{"formula": "monoclinic Ir2PtCuAl4", "sg": "Pm", "case": "neutral Cu antisite on the Pt site (CuPt), 32-atom cell", "xc": "PBE", "average outward displacement of the defect's nearest neighbors [angstrom]": -0.027, "maximum change in position of a host atom [angstrom]": 0.080}
{"formula": "trigonal WMoSe3Te", "sg": "P3m1", "case": "neutral Se vacancy defect (VSe) (site 2 of 3), 24-atom cell", "xc": "PBE+D3(BJ)", "average outward displacement of the defect's nearest neighbors [angstrom]": -0.078, "maximum change in position of a host atom [angstrom]": 0.096}
{"formula": "In2Ga2AlAs5", "sg": "Cm", "case": "neutral Ga vacancy (site 2 of 2), 30-atom cell", "xc": "PBEsol", "average outward displacement of the defect's nearest neighbors [angstrom]": -0.342, "maximum change in position of a host atom [angstrom]": 0.846}
{"formula": "Cs2AgInCl6 double perovskite", "sg": "Fm-3m", "case": "neutral Cl vacancy defect (VCl), 30-atom cell", "xc": "PBEsol", "average outward displacement of the defect's nearest neighbors [angstrom]": 0.032, "maximum change in position of a host atom [angstrom]": 0.229}
{"formula": "monoclinic HfTiSi3Ge", "sg": "Cm", "case": "neutral Ti vacancy defect (VTi) (site 2 of 2), 24-atom cell", "xc": "r²SCAN", "average outward displacement of the defect's nearest neighbors [angstrom]": -0.073, "maximum change in position of a host atom [angstrom]": 0.106}
{"formula": "halite (NaCl)", "case": "neutral Cl vacancy defect (VCl), 32-atom cell", "xc": "PBE", "average outward displacement of the defect's nearest neighbors [angstrom]": 0.035, "maximum change in position of a host atom [angstrom]": 0.035}
{"formula": "rhombohedral LaYAl2O6", "sg": "R32", "case": "neutral La vacancy defect (VLa), 40-atom cell", "xc": "PBE", "average outward displacement of the defect's nearest neighbors [angstrom]": 0.070, "maximum change in position of a host atom [angstrom]": 0.096}
{"formula": "monoclinic Be3Cu", "sg": "C2/m", "case": "neutral Be vacancy defect (VBe) (site 2 of 3), 24-atom cell", "xc": "LDA", "average outward displacement of the defect's nearest neighbors [angstrom]": -0.037, "maximum change in position of a host atom [angstrom]": 0.171}
{"formula": "trigonal La3YO6", "sg": "P3m1", "case": "neutral O vacancy defect (VO) (site 6 of 6), 30-atom cell", "xc": "PBEsol", "average outward displacement of the defect's nearest neighbors [angstrom]": 0.023, "maximum change in position of a host atom [angstrom]": 0.085}
{"formula": "monoclinic GeSi2", "sg": "Cm", "case": "neutral Si vacancy defect (VSi) (site 3 of 8), 36-atom cell", "xc": "PBEsol", "average outward displacement of the defect's nearest neighbors [angstrom]": -0.193, "maximum change in position of a host atom [angstrom]": 0.279}
{"formula": "fluorite-type CoSi2", "sg": "Fm-3m", "case": "neutral Si antisite on the Co site (SiCo), 24-atom cell", "xc": "LDA", "average outward displacement of the defect's nearest neighbors [angstrom]": 0.144, "maximum change in position of a host atom [angstrom]": 0.144}
{"formula": "Ni4Mn3Al", "sg": "Im-3m", "case": "neutral Mn-on-Ni antisite, 32-atom cell", "xc": "PBEsol", "remark": "doubtful", "average outward displacement of the defect's nearest neighbors [angstrom]": 0.004, "maximum change in position of a host atom [angstrom]": 0.054}